Computed values

- Cl diffusion along the Si-terminated 3C-SiC(111)/Cu(111) coincidence interface, 13:9 lattice match, 13.9° rotation, strains of -1.4% and -1.4% in SiC: DFT (r2SCAN) (remark: this method missed its lab check; an idealized interface) activation energy for migration of the Cl–vacancy pair on Cu sites along [1̄01] 2.50 eV, activation energy for migration of the Cl–vacancy pair on Cu sites along [12̄1] 2.50 eV, energy barrier for Cl interstitial or interstitialcy migration along [1̄01] 1.33 eV, energy barrier for Cl interstitial or interstitialcy migration along [12̄1] 1.33 eV